DFT results

r²SCAN run on rhombohedral ZrSc6N7 (R-3) finished: E_f = -2.18 eV/atom
HSE run on rhombohedral Nb4MgNa2O8 (R-3m) finished: E_f = -2.42 eV/atom
r2SCAN+rVV10 run on cubic Li11NaP4 (Pm-3m) finished: E_f = -0.73 eV/atom
r2SCAN+rVV10 run on Sr11O9 (R-3m) finished: E_f = -2.69 eV/atom